DFT results

(110)-oriented Ag4SbSe4 surface [C2/m], 11.0 Å film by rMS-RPBEl (remark: doubtful: it includes the strain energy of another functional's geometry) → surface energy per unit area -0.02 J/m²
(101)-oriented RbCaF3 surface [P4/mbm], 14.5 Å film by r2SCAN meta-GGA → surface energy per unit area 0.73 J/m²
(101)-oriented Y5Pd4In surface [P4/mmm], 3.4 Å film by rev-vdW-DF2 (remark: doubtful: it includes the strain energy of another functional's geometry) → surface energy per unit area 1.54 J/m²
(110)-oriented RuOsTe4 surface [P2/m], 12.8 Å film by SG4 (remark: doubtful: it includes the strain energy of another functional's geometry) → surface energy per unit area 0.93 J/m²
(110)-oriented RhNi4 surface [I4/m], 11.9 Å film by HSE06 hybrid DFT (remark: doubtful: it includes the strain energy of another functional's geometry) → surface energy per unit area 1.57 J/m²
(100)-oriented GdIr2Si2 surface [I4/mmm], 8.1 Å film by HSE06 hybrid DFT (remark: not the ground state; doubtful: it includes the strain energy of another functional's geometry) → surface energy per unit area 2.29 J/m²
(001)-oriented ZnSb2 surface [P21/c], 8.6 Å film by PET-OMat-S (machine-learned potential) → surface energy per unit area 0.32 J/m²
AgF2 [I4/mcm], (101) surface, 11.1 Å film by DFT-LDA (remark: doubtful: it includes the strain energy of another functional's geometry) → surface energy per unit area 0.48 J/m²